Computed values

InCd2NaSe3S (Cm, no. 8) was studied in r2SCAN, where its mass density equals 4.574 g/cc, its nearest-neighbor distance averaged over all atoms equals 2.571 angstrom, its a equals 8.909 angstrom, its b equals 8.811 angstrom, its lattice parameter c equals 7.299 angstrom and its ∠(a, c) of the conventional cell equals 126.8 degrees.
Within r2SCAN, In2MnCdF6 (Fm-3m) (remark: not the ground state) is found to have a mass density of 5.276 g/cc, a nearest-neighbor distance averaged over all atoms of 2.299 angstrom, an a of 8.632 angstrom and a Cd-site bond length averaged over the 6 nearest neighbours of 2.222 angstrom.
Within r2SCAN, BiLuYO2 (I4mm, no. 107) is found to have a mass density of 8.560 g/cc, a nearest-neighbor distance averaged over all atoms of 2.456 angstrom, an a of 3.829 angstrom, a lattice parameter c of 13.36 angstrom and a Bi-site bond length averaged over the 22 nearest neighbours of 3.780 angstrom.
Within r2SCAN, PbSi2Ge2 (Cm, no. 8) is found to have a mass density of 5.511 g/cc, a nearest-neighbor distance averaged over all atoms of 2.452 angstrom, an a of 13.65 angstrom, a b of 4.093 angstrom, a lattice parameter c of 10.07 angstrom and a ∠(a, c) of the conventional cell of 119.0 degrees.
Within r2SCAN, Ra2CdSeO6 (Fm-3m) is found to have a mass density of 8.591 g/cc, a nearest-neighbor distance averaged over all atoms of 2.106 angstrom, an a of 8.299 angstrom and a Cd-site bond length averaged over the 6 nearest neighbours of 2.313 angstrom.
Within PBEsol, Si3SnO6 (R-3m, no. 166) is found to have a mass density of 4.325 g/cc, a nearest-neighbor distance averaged over all atoms of 1.864 angstrom, an a of 5.214 angstrom, a lattice parameter c of 14.63 angstrom and a Si-site bond length averaged over the 6 nearest neighbours of 2.137 angstrom.
AlSBr (Pmn21) was studied in r²SCAN+D3(BJ), where its mass density equals 2.998 g/cc, its nearest-neighbor distance averaged over all atoms equals 2.255 angstrom, its a equals 3.689 angstrom, its b equals 7.934 angstrom, its lattice parameter c equals 5.259 angstrom and its Al-site bond length averaged over the 4 nearest neighbours equals 2.278 angstrom.
Within r2SCAN, Sc3Ag2LiO6 (C2/m, no. 12) is found to have a mass density of 4.657 g/cc, a nearest-neighbor distance averaged over all atoms of 2.020 angstrom, an a of 5.558 angstrom, a b of 9.630 angstrom, a lattice parameter c of 6.320 angstrom and a ∠(a, c) of the conventional cell of 107.0 degrees.
Within r2SCAN, SrLaNi2N2 (P-4m2) is found to have a mass density of 6.200 g/cc, a nearest-neighbor distance averaged over all atoms of 2.089 angstrom, an a of 3.655 angstrom, a lattice parameter c of 7.459 angstrom and a Ni-site bond length averaged over the 2 nearest neighbours of 1.827 angstrom.
NiCuIn (F-43m) was studied in r2SCAN, where its mass density equals 8.056 g/cc, its nearest-neighbor distance averaged over all atoms equals 2.513 angstrom, its a equals 5.803 angstrom and its Cu-site bond length averaged over the 4 nearest neighbours equals 2.513 angstrom.
CeIrCoO6 (P312) was studied in PBEsol, where its mass density equals 7.676 g/cc, its nearest-neighbor distance averaged over all atoms equals 1.929 angstrom, its a equals 5.019 angstrom, its lattice parameter c equals 4.832 angstrom and its Ce-site bond length averaged over the 6 nearest neighbours equals 2.278 angstrom.
Within r2SCAN, Ba2CaSe3 (P-3m1) is found to have a mass density of 4.627 g/cc, a nearest-neighbor distance averaged over all atoms of 3.176 angstrom, an a of 4.528 angstrom, a lattice parameter c of 11.15 angstrom and a Se-site bond length averaged over the 6 nearest neighbours of 3.211 angstrom.